Within HSE06-D3//r2SCAN+rVV10, adsorbed TiCl₄ on clean GaP(110) (0.80 intact molecules per nm²) (remark: the same calculation in r2SCAN+rVV10 missed its lab check) is found to have an adsorbate binding energy E_b (more negative = stronger binding) of -1.42 eV.
WCl6 adsorbed on fluorinated monoclinic HfO2(-111), with 18.3 F per nm² (coverage 0.76 per nm², intact) was studied in RPBE-D3//r2SCAN+rVV10 (remark: not checked against measurements; the surface is metastable, as it has a lower form), where its adsorbate binding energy E_b (more negative = stronger binding) equals -0.44 eV.
Within r2SCAN+rVV10, Cr(CO)₆ on 1 ML fcc-site H preadsorbed on Ru(0001) (0.99 intact molecules per nm²) (remark: not checked against measurements) is found to have an adsorbate binding energy E_b (more negative = stronger binding) of -0.45 eV.
Within rev-vdW-DF2, SiMe3Cl adsorbed on Co(0001), with a full layer of H in fcc hollows (1.19 intact molecules per nm²) (remark: not checked against measurements) is found to have an adsorbate binding energy E_b (more negative = stronger binding) of -0.37 eV.
Within ωB97M-V//r2SCAN+rVV10, InCl₃ adsorbate on non-crystalline SiO₂ with an areal density of 4.1 OH groups per nm² (0.69 intact molecules per nm²) (remark: the same calculation in r2SCAN+rVV10 missed its lab check; one small patch, and a learned potential made the glass; counts from the monomer, though the vapour can be largely dimers; the surface is metastable, as it has a lower form) is found to have an adsorbate binding energy E_b (more negative = stronger binding) of -1.36 eV.
adsorbed CH₃CCC(CH₃)O on Co/Si-terminated CoSi₂(110) was studied in optB88-vdW//rev-vdW-DF2 (remark: the same calculation in rev-vdW-DF2 missed its lab check), where its adsorption energy ΔE_ads (exothermic negative) equals -3.11 eV and its formation energy taking CH₄(g), H₂O(g) and H₂(g) as reference states equals 4.23 eV.
TMSCl adsorbed on the clean Mo(110) surface (0.89 intact molecules per nm²) was studied in r2SCAN+rVV10 (remark: this method missed its lab check; at best metastable, as a reacted form is lower in r2SCAN+rVV10), where its adsorbate binding energy E_b (more negative = stronger binding) equals -0.80 eV.
Within r2SCAN+rVV10//rev-vdW-DF2, NiCp2 adsorbed on Ni/Si-terminated NiSi(111) precovered with 2.6 Si per nm² (1.54 nm² surface supercell) (remark: the same calculation in rev-vdW-DF2 missed its lab check on clean surfaces) is found to have an adsorption energy ΔE_ads (exothermic negative) of -1.49 eV and a change in adsorption energy relative to the clean surface (positive = weaker binding) of 0.27 eV.
Cl2 adsorbed on chlorinated rutile TiO2(110), with 2.6 terminal Cl and 2.6 bridging Cl per nm² (coverage 0.87 per nm², intact) was studied in HSE06-D3//r2SCAN+rVV10 (remark: not checked against measurements; depends on the slab's thickness), where its adsorbate binding energy E_b (more negative = stronger binding) equals -0.79 eV.
Within RPBE-D3//r2SCAN+rVV10, EtSH adsorbed on bare Si(100), with buckled dimers (p(2×2)) (coverage 0.85 per nm², intact) (remark: the same calculation in r2SCAN+rVV10 missed its lab check; at best metastable, as a reacted form is lower in r2SCAN+rVV10) is found to have an adsorbate binding energy E_b (more negative = stronger binding) of -1.20 eV.
HNEtMe adsorbed on fluorinated α-Al2O3(0001), with 15.3 bridging F per nm² (0.73 intact molecules per nm²) was studied in HSE06-D3//r2SCAN+rVV10 (remark: not checked against measurements), where its adsorbate binding energy E_b (more negative = stronger binding) equals -0.42 eV.
Within HSE06-D3//r2SCAN+rVV10, ZrCl₄ on the bare Y₂O₃(111) surface, bixbyite structure (0.52 intact molecules per nm²) (remark: not checked against measurements) is found to have an adsorbate binding energy E_b (more negative = stronger binding) of -4.20 eV.
adsorbed NH₃ on Si/Ti-terminated Ti₅Si₃(0001) was studied in rev-vdW-DF2 (remark: this method missed its lab check; the program warned about an electronic state), where its adsorption energy ΔE_ads (exothermic negative) equals -1.27 eV.
an AlBrCl₂ adsorbate on γ-phase TiAl(110) with Al termination was studied in r2SCAN+rVV10//rev-vdW-DF2 (remark: the same calculation in rev-vdW-DF2 missed its lab check; the slab's lower magnetic state isn't used), where its adsorption energy ΔE_ads (exothermic negative) equals -2.17 eV and its energy of formation from Al(s), HBr(g), HCl(g) and H₂(g) equals -5.29 eV.
CH₃C(O)CHCO* on Cu(111) was studied in r2SCAN+rVV10//rev-vdW-DF2 (remark: the same calculation in rev-vdW-DF2 missed its lab check), where its adsorption energy ΔE_ads (exothermic negative) equals -1.40 eV and its formation energy taking CH₄(g), H₂O(g) and H₂(g) as reference states equals 5.69 eV.
Within optB88-vdW//rev-vdW-DF2, SiI₃N(C(CH₃)(NCH₃))(CH₃) on NiSi₂(111) with Si termination (remark: the same calculation in rev-vdW-DF2 missed its lab check; a lower, chelated state may have been missed) is found to have an adsorption energy ΔE_ads (exothermic negative) of -0.85 eV and a formation energy w.r.t. CH₄(g), NH₃(g), SiH₄(g), HI(g) and H₂(g) of 0.85 eV.